Calculated properties

[DFT-LDA] ordered ScGa₀.₅Al₀.₅O₃ (space group P6̄m2), at 12 GPa: ΔV/V_0 = -4.887 %
[GGA-PBEsol] ordered NiAs₀.₅Sb₀.₅ (space group P6̄m2), at 6 GPa: ΔV/V_0 = -3.808 %
[rVV10] BN (boron nitride) (space group P6̄m2), at 2 GPa: ΔV/V_0 = -4.555 %
[DFT-LDA] HfO₂ (hafnium oxide) (space group P4₂/nmc), at 3 GPa: ΔV/V_0 = -1.297 %
[GGA-PBE] WNiAl₃ (space group I4mm), at 2.5 GPa: ΔV/V_0 = -1.645 %
[PBE+D3(BJ)] TeI₂ (tellurium diiodide) (space group P4₂/mnm), at 0.5 GPa: ΔV/V_0 = -4.294 %
[GGA-PBEsol] Ga₃N₂P (space group P6₃mc), at 3 GPa: ΔV/V_0 = -2.165 %
[GGA-PBEsol] GeSi3 (space group R3m), at 4 GPa: ΔV/V_0 = -4.070 %
[PBE+D3(BJ)] tetragonal BiOCl (space group P4/nmm), at 6 GPa: ΔV/V_0 = -7.694 %
[GGA-PBE] Ag₃Bi₂SbS₆ (space group P3̄m1), at 1.5 GPa: ΔV/V_0 = -2.266 %
[GGA-PBE] ilmenite sodium bismuthate (space group R3̄), at 3 GPa: ΔV/V_0 = -5.001 %
[GGA-PBEsol] MgInAlO₄ (space group R3m), at 3 GPa: ΔV/V_0 = -1.712 %
[GGA-PBEsol] Li2SnWO6 (space group P4/m), at 10 GPa: ΔV/V_0 = -5.699 %
[r²SCAN] La₂AgInSb₄ (space group P4̄m2), at 6 GPa: ΔV/V_0 = -9.031 %
[GGA-PBE] NbO₂ (niobium dioxide) (space group I4₁/amd), at 3 GPa: ΔV/V_0 = -1.695 %
[PBE+D3(BJ)] Sn₂PtS₄Se₂ (space group P3m1), at 4 GPa: ΔV/V_0 = -8.435 %